La4NbSe2S [Fmmm]; SevenNet-l3i5 (machine-learned potential); shear modulus (Hill average): 15.35 GPa; Young's modulus (Hill average): 41.68 GPa; Poisson's ratio (Hill average): 0.357; longitudinal speed of sound in a polycrystal: 3.314 km/s; transverse speed of sound in a polycrystal: 1.561 km/s; elastic Debye temperature: 173.0 K
Mo$_{4}$GaSiC$_{2}$ [#187]; PET-MAD-S 1.6 (machine-learned potential); shear modulus (Hill average): 77.41 GPa; Young's modulus (Hill average): 204.5 GPa; elastic constant C11: 268.4 GPa; elastic constant C12: 112.2 GPa; elastic constant C13: 174.6 GPa; elastic constant C33: 273.0 GPa
ordered PbS$_{0.2}$Se$_{0.8}$ [#12]; GFN1-xTB (tight binding); shear modulus (Hill average): 48.65 GPa; Young's modulus (Hill average): 125.7 GPa; Poisson's ratio (Hill average): 0.292; longitudinal speed of sound in a polycrystal: 4.277 km/s; transverse speed of sound in a polycrystal: 2.318 km/s; elastic Debye temperature: 262.0 K
CdI2-type silicon disulfide; PBEsol+D3(BJ); shear modulus (Hill average): 42.86 GPa; Young's modulus (Hill average): 103.1 GPa; elastic constant C11: 223.6 GPa; elastic constant C12: 46.25 GPa; elastic constant C13: 13.16 GPa
V$_{4}$Cr [#166]; MACE-MPA-0 (machine-learned potential); shear modulus (Hill average): 52.36 GPa; Young's modulus (Hill average): 145.5 GPa; elastic constant C11: 282.4 GPa; elastic constant C12: 175.1 GPa; elastic constant C13: 195.0 GPa; elastic constant C33: 278.5 GPa
MgSc$_{2}$Ni [#123]; PET-OMat-S (machine-learned potential); shear modulus (Hill average): 31.74 GPa; Young's modulus (Hill average): 81.32 GPa; elastic constant C11: 125.0 GPa; elastic constant C12: 40.93 GPa; elastic constant C13: 49.10 GPa; elastic constant C33: 61.53 GPa
Na$_{2}$PdO$_{3}$ [#12]; PBEsol; shear modulus (Hill average): 57.53 GPa; Young's modulus (Hill average): 145.2 GPa; Poisson's ratio (Hill average): 0.262; longitudinal speed of sound in a polycrystal: 5.963 km/s; transverse speed of sound in a polycrystal: 3.387 km/s
ordered Cd$_{0.25}$Zn$_{0.75}$S [#115]; PBEsol; shear modulus (Hill average): 28.90 GPa; Young's modulus (Hill average): 76.75 GPa; elastic constant C11: 120.8 GPa; elastic constant C12: 37.69 GPa; elastic constant C13: 62.94 GPa
Co$_{5}$Fe$_{3}$ [#47]; PET-OMat-S (machine-learned potential); shear modulus (Hill average): 56.35 GPa; Young's modulus (Hill average): 152.5 GPa; Poisson's ratio (Hill average): 0.353; longitudinal speed of sound in a polycrystal: 5.416 km/s; transverse speed of sound in a polycrystal: 2.581 km/s; elastic Debye temperature: 384.7 K
NiCu6Zn [P4/mmm]; SevenNet-0 (machine-learned potential); shear modulus (Hill average): 34.53 GPa; Young's modulus (Hill average): 95.61 GPa; elastic constant C11: 188.6 GPa; elastic constant C12: 94.67 GPa; elastic constant C13: 125.5 GPa; elastic constant C33: 174.5 GPa
HfGeS$_{4}$ [#88]; SevenNet-l3i5 (machine-learned potential); shear modulus (Hill average): 30.98 GPa; Young's modulus (Hill average): 83.73 GPa; elastic constant C11: 147.5 GPa; elastic constant C12: 72.31 GPa; elastic constant C13: 69.58 GPa; elastic constant C33: 128.7 GPa
Sr$_{2}$CoPO$_{6}$ [#225]; PET-OMat-S (machine-learned potential); shear modulus (Hill average): 73.47 GPa; Young's modulus (Hill average): 185.6 GPa; Poisson's ratio (Hill average): 0.263; longitudinal speed of sound in a polycrystal: 6.527 km/s; transverse speed of sound in a polycrystal: 3.699 km/s; elastic Debye temperature: 547.9 K
AgGaTe2 [P-4m2]; PBEsol; shear modulus (Hill average): 16.41 GPa; Young's modulus (Hill average): 44.37 GPa; elastic constant C11: 71.82 GPa; elastic constant C12: 32.89 GPa; elastic constant C13: 43.57 GPa; elastic constant C33: 66.73 GPa
La4Ir3Cu [Pmm2]; PET-OMat-S (machine-learned potential); shear modulus (Hill average): 20.48 GPa; Young's modulus (Hill average): 56.44 GPa; Poisson's ratio (Hill average): 0.378; longitudinal speed of sound in a polycrystal: 3.208 km/s; transverse speed of sound in a polycrystal: 1.420 km/s; elastic Debye temperature: 164.4 K
BeCu2PbTe4 [P1]; SevenNet-0 (machine-learned potential); shear modulus (Hill average): 8.56 GPa; Young's modulus (Hill average): 24.07 GPa; highest zone-centre vibration of the computed cell: 396.2 cm⁻¹; energy relative to the I-4 order: 3.100 meV/atom; Poisson's ratio (Hill average): 0.406; longitudinal speed of sound in a polycrystal: 2.972 km/s
α-YSF [P4/nmm]; PBEsol; shear modulus (Hill average): 61.80 GPa; Young's modulus (Hill average): 157.3 GPa; elastic constant C11: 191.8 GPa; elastic constant C12: 77.25 GPa; elastic constant C13: 78.47 GPa
Lu$_{2}$CN$_{2}$O$_{2}$ [#194]; MACE-MPA-0 (machine-learned potential) (remark: doubtful: the cell is unstable against strain in DFT); shear modulus (Hill average): 52.72 GPa; Young's modulus (Hill average): 141.4 GPa; elastic constant C11: 208.7 GPa; elastic constant C12: 115.2 GPa; elastic constant C13: 92.69 GPa; elastic constant C33: 328.7 GPa
CdY$_{2}$GaO [#123]; MACE-MPA-0 (machine-learned potential); shear modulus (Hill average): 35.74 GPa; Young's modulus (Hill average): 92.46 GPa; elastic constant C11: 150.3 GPa; elastic constant C12: 44.97 GPa; elastic constant C13: 44.55 GPa; elastic constant C33: 110.0 GPa
Ga4Al2As3Bi3 [P3m1]; PET-OMAD-S (machine-learned potential); shear modulus (Hill average): 23.07 GPa; Young's modulus (Hill average): 59.89 GPa; elastic constant C11: 81.29 GPa; elastic constant C12: 32.69 GPa; elastic constant C13: 30.97 GPa; elastic constant C33: 93.63 GPa
ordered Cd$_{0.25}$Zn$_{0.75}$Se$_{0.75}$Te$_{0.25}$ [#44]; Stillinger-Weber (force field); shear modulus (Hill average): 30.47 GPa; Young's modulus (Hill average): 79.16 GPa; highest zone-centre vibration of the computed cell: 315.8 cm⁻¹; energy relative to the R3m order: 2.315 meV/atom; Poisson's ratio (Hill average): 0.299; longitudinal speed of sound in a polycrystal: 4.397 km/s
PbBi2ZrO6 [R3]; MACE-MPA-0+D3(BJ) (machine-learned potential); shear modulus (Hill average): 17.99 GPa; Young's modulus (Hill average): 49.98 GPa; elastic constant C11: 142.4 GPa; elastic constant C12: 117.7 GPa; elastic constant C13: 50.24 GPa; elastic constant C33: 65.84 GPa
ordered Mg$_{0.75}$Hg$_{0.25}$S$_{0.25}$Se$_{0.75}$ [#6]; PET-OMAD-S (machine-learned potential); shear modulus (Hill average): 12.46 GPa; Young's modulus (Hill average): 34.43 GPa; Poisson's ratio (Hill average): 0.382; longitudinal speed of sound in a polycrystal: 3.866 km/s; transverse speed of sound in a polycrystal: 1.691 km/s; elastic Debye temperature: 192.3 K
NiPdSn$_{2}$ [#11]; PET-OMat-S (machine-learned potential); shear modulus (Hill average): 26.27 GPa; Young's modulus (Hill average): 72.32 GPa; Poisson's ratio (Hill average): 0.377; longitudinal speed of sound in a polycrystal: 3.798 km/s; transverse speed of sound in a polycrystal: 1.690 km/s; elastic Debye temperature: 216.0 K
Zr$_{6}$RuRh [#139]; PET-MAD-S 1.6 (machine-learned potential); shear modulus (Hill average): 43.54 GPa; Young's modulus (Hill average): 113.9 GPa; elastic constant C11: 156.4 GPa; elastic constant C12: 81.54 GPa; elastic constant C13: 76.94 GPa; elastic constant C33: 118.5 GPa
NaBaHgSb [#216]; LDA; shear modulus (Hill average): 13.76 GPa; Young's modulus (Hill average): 36.95 GPa; elastic constant C11: 64.54 GPa; elastic constant C12: 26.45 GPa; elastic constant C44: 11.04 GPa
Ba$_{4}$SbTe$_{2}$I [#3]; PET-OMat-S (machine-learned potential); shear modulus (Hill average): 13.92 GPa; Young's modulus (Hill average): 34.93 GPa; highest zone-centre vibration of the computed cell: 118.6 cm⁻¹; energy relative to the I4/mmm order: -4.093 meV/atom; Poisson's ratio (Hill average): 0.255; longitudinal speed of sound in a polycrystal: 2.966 km/s
CaCu$_{6}$Si$_{2}$ [#123]; PET-OMAD-S (machine-learned potential); shear modulus (Hill average): 47.61 GPa; Young's modulus (Hill average): 125.0 GPa; elastic constant C11: 192.0 GPa; elastic constant C12: 31.52 GPa; elastic constant C13: 99.39 GPa; elastic constant C33: 174.5 GPa
SrCaCuN [Cmcm]; SevenNet-l3i5 (machine-learned potential); shear modulus (Hill average): 22.78 GPa; Young's modulus (Hill average): 57.81 GPa; Poisson's ratio (Hill average): 0.269; longitudinal speed of sound in a polycrystal: 4.317 km/s; transverse speed of sound in a polycrystal: 2.427 km/s; elastic Debye temperature: 286.8 K
Mo$_{4}$NiGaS$_{8}$ [#216], constrained to the Cr$_{4}$NiGaS$_{8}$ lattice; MACE-MPA-0 (machine-learned potential); shear modulus (Hill average): 48.89 GPa; Young's modulus (Hill average): 129.2 GPa; elastic constant C11: 176.5 GPa; elastic constant C12: 93.01 GPa; elastic constant C44: 54.34 GPa; Poisson's ratio (Hill average): 0.322
InAl$_{3}$As$_{3}$Bi [#38]; SevenNet-l3i5 (machine-learned potential); shear modulus (Hill average): 20.61 GPa; Young's modulus (Hill average): 54.33 GPa; Poisson's ratio (Hill average): 0.318; longitudinal speed of sound in a polycrystal: 4.050 km/s; transverse speed of sound in a polycrystal: 2.092 km/s; elastic Debye temperature: 230.3 K
V$_{3}$MoN$_{2}$ [#156]; PET-MAD-S 1.6 (machine-learned potential); shear modulus (Hill average): 79.58 GPa; Young's modulus (Hill average): 217.6 GPa; elastic constant C11: 456.0 GPa; elastic constant C12: 164.5 GPa; elastic constant C13: 194.7 GPa; elastic constant C33: 438.5 GPa
Pt3PdNi4 [P4mm]; PBEsol; shear modulus (Hill average): 96.59 GPa; Young's modulus (Hill average): 255.7 GPa; elastic constant C11: 389.2 GPa; elastic constant C12: 156.0 GPa; elastic constant C13: 201.2 GPa; elastic constant C33: 288.9 GPa